Q: What does SevenNet-0+D3(BJ) (machine-learned potential) give for ScAl2GaO6 in R3?
A: The formation energy is -2.94 eV atom⁻¹.

Q: What does MACE-MPA-0 (machine-learned potential) give for CrCS in Pmn2₁, orthorhombic (remark: doubtful: it relaxed to a cell whose proportions differ from the given one's by over 8%)?
A: The formation energy is 0.13 eV atom⁻¹.

Q: What does DFT-PBEsol give for Cu₃Sn in P6₃/mmc, hexagonal (remark: doubtful: it includes the strain energy of another functional's geometry)?
A: The formation energy is -0.02 eV atom⁻¹.
In the lab, Cu3Sn (phase not stated) shows a formation enthalpy of -8 kcal/mol (298 K).

Q: What does r²SCAN+rVV10 give for PbSi₂Ge₂C₅ in R3m, rhombohedral (remark: doubtful: it includes the strain energy of another functional's geometry)?
A: The formation energy is 0.41 eV atom⁻¹.

Q: What does DFT-PBEsol give for In₄GaAs₂Sb₃ in R3m, rhombohedral?
A: The formation energy is -0.11 eV atom⁻¹.

Q: What does DFT-PBE give for 1T-LiTiS₂ in P3̄m1, trigonal (remark: doubtful: it includes the strain energy of another functional's geometry)?
A: The formation energy is -1.44 eV atom⁻¹.

Q: What does DFT-PBEsol give for zincblende BP in F4̄3m, cubic?
A: The formation energy is -0.44 eV atom⁻¹.
As measured, it has a formation enthalpy of -29 kcal/mol (cubic, 295 K, from violet phosphorus).

Q: What does DFT-r2SCAN give for CrSeTe in P3m1, trigonal (remark: doubtful: it includes the strain energy of another functional's geometry)?
A: The formation energy is -0.51 eV atom⁻¹.